First-principles data

Compound  Space group  Functional  E<sub>form</sub> [eV per atom]  expt.
radium titanium technetium oxide Ra<sub>2</sub>TiTcO<sub>6</sub>  Amm2, #38  r2SCAN+rVV10  -2.88  -
Sr<sub>2</sub>CoSbO<sub>6</sub>  P-1, #2  r2SCAN+U  -2.29  -
rubidium iron chloride Rb<sub>3</sub>Fe<sub>2</sub>Cl<sub>9</sub>  P-3m1, #164  r2SCAN+U  -1.61  -
intermetallic Y<sub>13</sub>Ni<sub>2</sub>Al<sub>3</sub>  Immm, #71  DFT (r2SCAN)  -0.20  -
titanium silicide Ti<sub>2</sub>Si  I4/mcm, #140  DFT (PBE)  -0.68  -
ScMnP  P4/nmm  DFT (r2SCAN)  -1.07  -
silver sulfide AgS<sub>2</sub>  Pa-3, #205  DFT (PBE)  -0.01  -
magnesium scandium aluminum oxide MgScAlO<sub>4</sub>  R3m, #160  hybrid DFT (HSE06)  -3.23  -
CsK3F4  I4132  hybrid DFT (HSE06)  -2.75  -
NH4VHCl2  P2_1/m, monoclinic  r2SCAN+rVV10  -0.76  -
InPF<sub>6</sub>  Fm-3m, #225  DFT (PBE)  -2.42  -
TlSe-type TlInTe<sub>2</sub>  -  DFT (PBE)  -0.37  -
intermetallic Ti<sub>2</sub>Ni  I4/mmm, #139  DFT (r2SCAN)  -0.28  Ti2Ni (Fd-3m): formation enthalpy -20 kcal/mol (298 K)
barium uranium titanium oxide Ba<sub>2</sub>UTiO<sub>6</sub>  Fm-3m, #225  DFT (r2SCAN)  -3.41  -
rubidium zinc nickel fluoride RbZnNiF<sub>6</sub>  Imma, #74  r2SCAN+U  -2.44  -
Ni<sub>2</sub>(AsO<sub>4</sub>)F  I4<sub>1</sub>/amd, #141  PBE+U  -1.62  -
CaC4O4  I41/amd  DFT (r2SCAN)  -1.23  -
lanthanum cobalt oxide La<sub>2</sub>CoO<sub>4</sub>  I4/mmm, #139  PBE+U  -2.97  -
Ba<sub>2</sub>SbBSe<sub>5</sub>  C2, #5  r2SCAN+rVV10  -1.23  -
BeSiO<sub>3</sub>  Ama2, #40  DFT (r2SCAN)  -2.89  -
intermetallic Zr<sub>2</sub>Re<sub>3</sub>Co  R-3m, #166  DFT (r2SCAN)  -0.36  -
RbAlTe<sub>2</sub>O<sub>8</sub>  P-1, #2  DFT (r2SCAN)  -1.54  -
IrTeBr  F-43m, #216  r2SCAN+rVV10  -0.29  -
silver palladium bromide Ag<sub>2</sub>PdBr<sub>6</sub>  P-31c, #163  r2SCAN+rVV10  -0.36  -
NaSnN  P63mc  r2SCAN+rVV10  -0.21  -
scandium manganese iron silicide ScMnFe<sub>4</sub>Si<sub>4</sub>  Pmc2<sub>1</sub>, #26  DFT (r2SCAN)  -0.40  -
intermetallic LaPtCu<sub>4</sub>  F-43m, #216  DFT (r2SCAN)  -0.31  -
Rb2Pt3S4  Fmmm  HSEsol  -0.89  -
barium manganese phosphide BaMnP<sub>2</sub>  Amm2, #38  DFT (r2SCAN)  -1.00  -
potassium iron fluoride KFe<sub>2</sub>F<sub>6</sub>  Imm2, #44  r2SCAN+U  -2.73  -
Ni<sub>2</sub>SiAs  P2<sub>1</sub>/m, #11  DFT (PBE)  -0.35  -
strontium manganese telluride Sr<sub>4</sub>MnTe<sub>5</sub>  R-3m, #166  DFT (r2SCAN)  -1.66  -